{"formula": "Ia-3 Y2O3(110)/P-4m2 AlInAs2(112) [zincblende (110)] heterostructure", "xc": "r2SCAN+rVV10 with HSE06 band edges", "VBM of the film relative to the substrate [eV]": -2.39, "CBM of the film relative to the substrate [eV]": 1.89}
{"formula": "Cmc21 Si2N2O(010)/Pbcn AlTaO4(010) heterostructure", "xc": "r2SCAN+rVV10 with HSE06 band edges", "VBM of the film relative to the substrate [eV]": 1.49, "CBM of the film relative to the substrate [eV]": 3.16}
{"formula": "Ia-3 Mg3P2(110) on Ia-3d Y3Al5O12(110)", "xc": "r2SCAN+rVV10 with HSE06 band edges", "VBM of the film relative to the substrate [eV]": 3.41, "CBM of the film relative to the substrate [eV]": -0.60}
{"formula": "F-43m CuI(100) on F-43m GaSb(100), fit 2", "xc": "r2SCAN+rVV10 with dielectric-dependent hybrid r2SCAN band edges", "remark": "not checked against measurements", "VBM of the film relative to the substrate [eV]": -0.46, "CBM of the film relative to the substrate [eV]": 1.90}
{"formula": "Fm-3m HfO2(111) on P-3m1 Ge2Sb2Te5(0001)", "xc": "r2SCAN+rVV10 with HSE06 band edges", "VBM of the film relative to the substrate [eV]": -2.79, "CBM of the film relative to the substrate [eV]": 2.31}
{"formula": "R-3m Ge4As2Te7(0001)/Pm-3m Mg3NF3(100) heterostructure", "xc": "r2SCAN+rVV10 with HSE06 band edges", "VBM of the film relative to the substrate [eV]": 1.83, "CBM of the film relative to the substrate [eV]": -3.49}
{"formula": "Pnnm OsAs2(101)/P-4m2 InGaAs2(100) [zincblende (110)] heterostructure", "xc": "r2SCAN+rVV10 with HSE06 band edges", "VBM of the film relative to the substrate [eV]": -0.14, "CBM of the film relative to the substrate [eV]": 0.55}
{"formula": "F-43m CdTe(110)/F-43m GaAs(110) heterostructure", "xc": "HSE", "remark": "this method missed its lab check", "VBM of the film relative to the substrate [eV]": -0.41, "CBM of the film relative to the substrate [eV]": -0.45, "measured": "the interface of GaAs with CdTe: valence band offset = 0.21 eV (in size, (110) face, crystalline CdTe on cleaved GaAs(110), photoemission), conduction band offset = 0.25 eV (in size, average, CdTe(111) on GaAs(001), photoemission)"}
{"formula": "P-4m2 Ga2AsP(100) [zincblende (110)]/P-4m2 InGaP2(112) [zincblende (110)] heterostructure, fit 3", "xc": "HSE", "remark": "not checked against measurements", "VBM of the film relative to the substrate [eV]": 0.16, "CBM of the film relative to the substrate [eV]": 0.13}
{"formula": "P-43m Cu3NbS4(110)/Pnma YCrO3(001) heterostructure", "xc": "r2SCAN+rVV10 with HSE06 band edges", "VBM of the film relative to the substrate [eV]": 0.87, "CBM of the film relative to the substrate [eV]": -0.99}
{"formula": "I-42d CuGaTe2(110)/P-4m2 InGaAs2(100) [zincblende (110)] heterostructure", "xc": "r2SCAN+rVV10 with HSE06 band edges", "remark": "not checked against measurements", "VBM of the film relative to the substrate [eV]": 0.11, "CBM of the film relative to the substrate [eV]": 0.75}
{"formula": "I41/amd ScPO4(110)/Pm-3m BaSnO3(100) heterostructure", "xc": "r2SCAN+rVV10 with HSE06 band edges", "VBM of the film relative to the substrate [eV]": -0.92, "CBM of the film relative to the substrate [eV]": 3.21}
{"formula": "Fm-3m Mg2Ge(111)/C2/m As2Te3(001) heterostructure", "xc": "r2SCAN+rVV10 with HSE06 band edges", "VBM of the film relative to the substrate [eV]": 0.36, "CBM of the film relative to the substrate [eV]": 0.12}
{"formula": "Pnma YF3(010)/P-43m Cu3VS4(110) heterostructure", "xc": "r2SCAN+rVV10 with HSE06 band edges", "VBM of the film relative to the substrate [eV]": -5.92, "CBM of the film relative to the substrate [eV]": 2.39}
{"formula": "P-4m2 AlInAs2(001) [zincblende (100)] on R-3m LaCuO2(01-12)", "xc": "r2SCAN+rVV10 with HSE06 band edges", "VBM of the film relative to the substrate [eV]": 1.71, "CBM of the film relative to the substrate [eV]": -0.71}
{"formula": "P63/mmc CaIn2P2(10-12)/P21/m Y2S3(10-1) heterostructure", "xc": "r2SCAN+rVV10 with HSE06 band edges", "VBM of the film relative to the substrate [eV]": 1.58, "CBM of the film relative to the substrate [eV]": 0.38}